Calculated properties

crystal	case	functional	remark	binding energy E_b of the carbon 1s level with respect to the vacuum level of the surface without adsorbates (calibrated to one measured line) [eV]
hydroxylated α-Al2O3(0001), with 15.3 bridging OH per nm²	C atom (in C2CoO2; bonded to O and Co; one of 2 alike) of the adsorbed product of the step O-H* + CoCp(CO)2 → O-Co(CO)2* + CpH, coverage 0.73 per nm²	r2SCAN ΔSCF on r2SCAN+rVV10 geometries	its lab check passed, but had no case like this; the product may have lower forms; less sure, as electrons probably drifted into a level that the hole pulls down	291.38
β-Si3N4 (0001) surface without adsorbates	C atom (in C3H7O; bonded to 3 H and C; C-C 1.52 Å) of reacted iPrOH (split into C3H7O (on Si) and H (on N)), coverage 0.67 per nm²	HSE06 ΔSCF on r2SCAN+rVV10 geometries	its lab check passed, but had no case like this; the surface is metastable, as it has a lower form; other products may be lower	290.07
α-cristobalite SiO2(101) at a surface fluorine coverage of 4.9 nm⁻²	C atom (bonded to 2 H, N and C; C-N 1.49 Å, C-C 1.52 Å) of intact adsorbed Hf(NEtMe)4, coverage 0.61 per nm²	PBEsol ΔSCF on r2SCAN+rVV10 geometries	its lab check passed, but had no case like this	291.81
clean monoclinic HfO2(001) slab	C atom (bonded to 3 H and C; one of 3 alike) of intact adsorbed GaEt3, coverage 0.95 per nm²	HSE06 ΔSCF on r2SCAN+rVV10 geometries	its lab check passed, but had no case like this; the surface is metastable, as it has a lower form	289.81